Computed values

Formula, Space group, Functional, Result
hexagonal Zr4CuInN2, P-6m2, DFT (r2SCAN), interband ε2 (0.5 eV) 28; interband ε2 (0.75 eV) 29; interband ε2 (1 eV) 37; interband ε2 (1.25 eV) 41; interband ε2 (1.5 eV) 29; interband ε2 (2 eV) 16
orthorhombic LiSr4Ag3, Pmm2, DFT (r2SCAN), interband ε2 (0.5 eV) 64; interband ε2 (0.75 eV) 46; interband ε2 (1 eV) 25; interband ε2 (1.25 eV) 17; interband ε2 (1.5 eV) 14; interband ε2 (2 eV) 5.7
trigonal Ti3SnCN, P-3m1, DFT (r2SCAN), interband ε2 (0.5 eV) 76; interband ε2 (0.75 eV) 55; interband ε2 (1 eV) 37; interband ε2 (1.25 eV) 36; interband ε2 (1.5 eV) 22; interband ε2 (2 eV) 18
orthorhombic Sr3Cu4, Cmcm, DFT (r2SCAN), interband ε2 (3 eV) 5.3; interband ε2 (5 eV) 3.0
tetragonal ScMg2, I4/mmm, DFT (r2SCAN), interband ε2 (0.5 eV) 32; interband ε2 (0.75 eV) 30; interband ε2 (1 eV) 41; interband ε2 (1.25 eV) 32; interband ε2 (1.5 eV) 20; interband ε2 (2 eV) 13
B2 LuIr, -, DFT (r2SCAN), interband ε2 (0.5 eV) 123; interband ε2 (0.75 eV) 85; interband ε2 (1 eV) 47; interband ε2 (1.25 eV) 31; interband ε2 (1.5 eV) 21; interband ε2 (2 eV) 9.6
tetragonal Ni3Pt, I4/mmm, DFT (r2SCAN), interband ε2 (3 eV) 10; interband ε2 (5 eV) 5.3
tetragonal Ti2PdAl, P4/mmm, DFT (r2SCAN), interband ε2 (3 eV) 14; interband ε2 (5 eV) 7.8
tetragonal Pd9InGa2, P4/mmm, DFT (r2SCAN), interband ε2 (3 eV) 12; interband ε2 (5 eV) 5.5
cubic Ir3Ga7, Im-3m, DFT (r2SCAN), interband ε2 (0.5 eV) 111; interband ε2 (0.75 eV) 50; interband ε2 (1 eV) 34; interband ε2 (1.25 eV) 19; interband ε2 (1.5 eV) 14; interband ε2 (2 eV) 7.1
orthorhombic CaHf2N3, Immm, DFT (r2SCAN), interband ε2 (3 eV) 4.5; interband ε2 (5 eV) 6.0
rhombohedral Mg4PtAu, R-3m, DFT (r2SCAN), interband ε2 (3 eV) 4.1; interband ε2 (5 eV) 2.8
orthorhombic ScHf2Cu4Ge4, Immm, DFT (r2SCAN), interband ε2 (0.5 eV) 45; interband ε2 (0.75 eV) 27; interband ε2 (1 eV) 19; interband ε2 (1.25 eV) 17; interband ε2 (1.5 eV) 20; interband ε2 (2 eV) 20
rhombohedral Li3Rh2Ga3, R3m, DFT (r2SCAN), interband ε2 (3 eV) 7.6; interband ε2 (5 eV) 3.9
Sc3Au4Zn, P4/mmm, DFT (r2SCAN), interband ε2 (3 eV) 10; interband ε2 (5 eV) 7.3
monoclinic Ta6C5, C2/m, DFT (r2SCAN), interband ε2 (0.5 eV) 67; interband ε2 (0.75 eV) 47; interband ε2 (1 eV) 35; interband ε2 (1.25 eV) 36; interband ε2 (1.5 eV) 37; interband ε2 (2 eV) 28